Computed values

Formula  Symmetry  Case  Functional  Remark  Result
LiNbO2  P63/mmc  -  GW (G0W0@HSE06)  -  calculated largest E<sub>g</sub> near the Fermi energy 2.763 eV; calculated HOMO-LUMO gap 2.763 eV
tetragonal In<sub>3</sub>PAsSb  P-4m2  Mg<sub>In</sub> center (next to 2 As and 2 P), substituted fraction x = 1/12  HSE06  -  calculated largest E<sub>g</sub> near the Fermi energy 0.317 eV; calculated HOMO-LUMO gap 0.000 eV
tetragonal Mg<sub>2</sub>SSe  I-42d  I<sub>S</sub> center, 6.25% I-doped  HSE06  -  calculated largest E<sub>g</sub> near the Fermi energy 3.796 eV; calculated HOMO-LUMO gap 0.000 eV
orthorhombic Ga<sub>2</sub>GeO<sub>5</sub>  Pnnm  Nb<sub>Ge</sub> center, substituted fraction x = 1/4  CAM-B3LYP  doubtful  calculated largest E<sub>g</sub> near the Fermi energy 3.836 eV
tetragonal WBaO<sub>4</sub>  -  Cu<sub>W</sub> center, 25% Cu-doped  optB86b-vdW+U  -  calculated largest E<sub>g</sub> near the Fermi energy 2.957 eV; calculated HOMO-LUMO gap 0.000 eV
tetragonal Al<sub>6</sub>GaYN<sub>8</sub>  P-42m  V<sub>Al</sub><sup>×</sup> center (site 2 of 3), 32-atom simulation cell  HSE06  -  calculated largest E<sub>g</sub> near the Fermi energy 1.456 eV; calculated HOMO-LUMO gap 0.000 eV; total magnetization of the cell 3 Bohr magnetons; largest local spin magnetic moment μ<sub>spin</sub> 0.532 Bohr magnetons
BaMg2Bi2  I4/mmm  -  HSE06  -  calculated largest E<sub>g</sub> near the Fermi energy 0.602 eV; calculated HOMO-LUMO gap 0.602 eV
orthorhombic BiGa<sub>2</sub>SbO<sub>8</sub>  Cmmm  V<sub>Ga</sub><sup>×</sup> center, 48-atom simulation cell  r2SCAN+D4  doubtful: the result may have an error that comes from the set-up or the analysis  calculated largest E<sub>g</sub> near the Fermi energy 0.252 eV